Y₃Pd₂Ga (P4/mmm) by LAK -> density of states within about 0.4 eV of the Fermi level 0.530 states/eV per atom
Sr2RuGa (R3m) by DFT-PBEsol -> density of states within about 0.4 eV of the Fermi level 0.701 states/eV per atom, shear modulus (Hill average) 9.85 GPa, Young's modulus (Hill average) 26.33 GPa, elastic constant C11 76.25 GPa, elastic constant C12 42.85 GPa, elastic constant C13 9.17 GPa
Ti₄MnCu (P4/mmm), zirconium at the titanium position (Zr_Ti) (13-fold site), 1 in 16 by optPBE-vdW -> density of states within about 0.4 eV of the Fermi level 1.302 states/eV per atom
LaRh₆In₅ (Cmmm), neutral vacancy on the indium sublattice (V_In) (site 3 of 3), 36-atom cell by hybrid DFT (HSE06) -> density of states within about 0.4 eV of the Fermi level 0.260 states/eV per atom